r²SCAN on r²SCAN+rVV10 geometries predicts that intact adsorbed AlMe2(OiPr) on bare W(110) (coverage 0.88 per nm²) (remark: at best metastable, as a reacted form is lower) has a work function Φ of the adsorbate/substrate system of 4.07 eV.